Computed values

crystal; system; method; remark; shortest adsorbate–surface C–Hf distance (C of the adsorbate, Hf of the surface) [Å]; vertical position of the precursor's Hf atom relative to the topmost non-hydrogen atom of the unperturbed layer, positive above [Å]; Bader net charge of the adsorbate [e]
amorphous HfO₂ surface with an OH density of 6.7 nm⁻²; "(cyclopentadienyl)tris(dimethylamido)hafnium adsorbed on a full inhibitor layer of iodoethane (bound by EtI → C2H5* + I*; 1.7 per nm²), less one molecule per cell,, slab cell with a surface area of 1.19 nm²"; r2SCAN+rVV10; one patch of a glass that a learned potential made; 3.19; 0.2; 0.00